Calculated properties

ωB97M-V//r²SCAN+rVV10 predicts that HfCl4 adsorbed on a full inhibitor layer of acetic acid (bound by AcOH + NH2* → C2H3O2* + NH3; 4.3 per nm²) on NH₂/NH-terminated amorphous Si₃N₄ (4.3 NH₂/nm², 4.3 NH/nm²) (1.16 nm² cell) (remark: not checked against measurements; one patch of a glass that a learned potential made; the slab has a lower form) has a molecular adsorption energy (negative if bound) of -1.95 eV.
rev-vdW-DF2//r²SCAN+rVV10 gives (cyclopentadienyl)tris(dimethylamido)hafnium adsorbed on a full inhibitor layer of benzenethiol (bound by PhSH + OH* → C6H5S* + H2O; 4.2 per nm²) on non-crystalline HfO₂ with 6.7 surface OH groups per square nanometer (1.19 nm² cell) (remark: not checked against measurements; one patch of a glass that a learned potential made) a molecular adsorption energy (negative if bound) of -0.74 eV.
rev-vdW-DF2//r²SCAN+rVV10 predicts that (cyclopentadienyl)tris(dimethylamido)hafnium adsorbed on a full inhibitor layer of butanoic acid (bound by nPrCOOH + OH* → C4H7O2* + H2O; 3.4 per nm²) on amorphous SiO2 with 4.1 OH per nm² (1.45 nm² cell) (remark: not checked against measurements; one patch of a glass that a learned potential made; the slab has a lower form) has a molecular adsorption energy (negative if bound) of -0.79 eV.
HSE06-D3(BJ)//r²SCAN+rVV10 predicts that isopropoxodimethylaluminium adsorbed on a full inhibitor layer of acetylacetone (enol) (bound by Hacac + OH* → C5H7O2* + H2O; 3.6 per nm²) on non-crystalline Al₂O₃ with 7.2 surface OH groups per square nanometer (1.11 nm² cell) (remark: not checked against measurements; one patch of a glass that a learned potential made; the slab has a lower form) has a molecular adsorption energy (negative if bound) of -1.57 eV.
r²SCAN+rVV10 gives tricarbonyl(cycloheptatriene)molybdenum adsorbed on a full inhibitor layer of acetic acid (bound by AcOH → C2H3O2* + ½ H2; 7.4 per nm²), less one molecule per cell, on W(110) (clean surface) (1.48 nm² cell) (remark: not checked against measurements) a molecular adsorption energy (negative if bound) of -0.54 eV.
rev-vdW-DF2//r²SCAN+rVV10 predicts that tetrakis(dimethylamido)hafnium adsorbed on a full inhibitor layer of butanethiol (bound by BuSH + OH* → C4H9S* + H2O; 5.7 per nm²), less one molecule per cell, on wz-CoO(0001) with 5.7 bridging OH nm⁻², as a model of the native oxide on cobalt (1.40 nm² cell) (remark: not checked against measurements; this method nearly closes the oxide's gap) has a molecular adsorption energy (negative if bound) of -0.47 eV.
r²SCAN+rVV10 gives bis(cyclopentadienyl)ruthenium adsorbed on a full inhibitor layer of (dimethylamino)trimethylsilane (bound by SiMe3(NMe2) → SiC5H14N* + ½ H2; 1.9 per nm²) on Ru(0001) (clean surface) (1.57 nm² cell) (remark: not checked against measurements) a molecular adsorption energy (negative if bound) of -0.56 eV.
r²SCAN+rVV10 predicts that tricarbonyl(trimethylenemethane)ruthenium adsorbed on a full inhibitor layer of (dimethylamino)trimethylsilane (bound by SiMe3(NMe2) + H* → SiC3H9* + C2H7N; 2.5 per nm²) on Ru(0001) surface covered by disordered RuO₂ with 3.8 OH/nm² (Ru native-oxide model) (1.57 nm² cell) (remark: not checked against measurements; one patch of a glass that a learned potential made) has a molecular adsorption energy (negative if bound) of -0.54 eV.
RPBE//r²SCAN+rVV10 gives MoF6 adsorbed on H/O/TiN(111) with a full O layer on the next-layer N sites and an H:O ratio of 1:3, H sitting on O (0.93 nm² cell) (remark: not checked against measurements; includes a rearrangement of the surface) a molecular adsorption energy (negative if bound) of -1.09 eV.
ωB97M-V//r²SCAN+rVV10 gives H2 adsorbed on a full inhibitor layer of (dimethylamino)trimethylsilane (bound by SiMe3(NMe2) + H* → SiC3H9* + C2H7N; 3.4 per nm²) on non-crystalline TiO₂ with 4.1 surface OH groups per square nanometer (1.46 nm² cell) (remark: r2SCAN+rVV10 missed its lab check on layers' densities and losses; one patch of a glass that a learned potential made) a molecular adsorption energy (negative if bound) of -0.13 eV.
ωB97M-V//r²SCAN+rVV10 predicts that dimethylbis(methylcyclopentadienyl)hafnium adsorbed on dimerized Si(100)-(2×1) surface saturated with one H atom per dimer atom (1.18 nm² cell) (remark: not checked against measurements; crowded by its periodic images) has a molecular adsorption energy (negative if bound) of -0.74 eV.
rev-vdW-DF2//r²SCAN+rVV10 gives tricarbonyl(trimethylenemethane)ruthenium adsorbed on a full inhibitor layer of acetylacetone (enol) (bound by Hacac → C5H7O2* + ½ H2; 2.7 per nm²), less one molecule per cell, on Cu(111) (clean surface) (1.48 nm² cell) (remark: not checked against measurements; the inhibitors move aside, over an unknown barrier) a molecular adsorption energy (negative if bound) of -0.47 eV.
ωB97M-V//r²SCAN+rVV10 gives (dimethylamino)trimethylsilane adsorbed on hydroxylated (0001) face of hexagonal wurtzite ZnO with OH in bridging positions at 5.6 groups per nm² (1.08 nm² cell) (remark: not checked against measurements; includes a rearrangement of the surface; the polar slab has an unscreened field) a molecular adsorption energy (negative if bound) of -0.98 eV.
rev-vdW-DF2//r²SCAN+rVV10 gives RuO4 adsorbed on hydroxylated m-ZrO₂(1̄11), bridging OH coverage 4.5 nm⁻² (1.33 nm² cell) (remark: not checked against measurements; includes a rearrangement of the surface) a molecular adsorption energy (negative if bound) of -1.08 eV.
r²SCAN+rVV10 predicts that tricarbonyl(trimethylenemethane)ruthenium adsorbed on a full inhibitor layer of bis(dimethylamino)dimethylsilane (bound by SiMe2(NMe2)2 → SiC4H12N* + C2H6N*; 1.3 per nm²) on clean (001) surface of C54-type TiSi₂ (1.57 nm² cell) (remark: not checked against measurements; includes a rearrangement of the surface; the slab has a lower form) has a molecular adsorption energy (negative if bound) of -1.16 eV.
r²SCAN+rVV10 gives MoCl5 adsorbed on a full inhibitor layer of pinacolborane (bound by HBpin → BC6H12O2* + ½ H2; 2.6 per nm²), less one molecule per cell, on bare Mo(110) (1.54 nm² cell) (remark: not checked against measurements) a molecular adsorption energy (negative if bound) of -6.87 eV.